Simulation summary

Crystal & Case & Functional & Remark & net growth per cycle (GPC) of Rh at 100 °C [atoms/nm²] \\
\hline
thermal atomic layer deposition of rhodium on the Rh(100) surface from [Rh(acac)(cod)] with consecutive O$_{3}$ and H$_{2}$ exposures & doses: 10 Pa for 2 s then 100 Pa for 10 s then 100 Pa for 10 s, with 5 s purges, acac: acetylacetonate, cod: 1,5-cyclooctadiene & a mean-field microkinetic model on r2SCAN+rVV10//rev-vdW-DF2 (worse than guessing on published processes) & this model missed its lab check; the model has no sink for the precursor's carbon, so any that stays limits growth; saturation is unsure, as dense layers rebuild the surface; no growth of Rh; that may be false, as this functional puts deposition too far uphill & 0.00 \\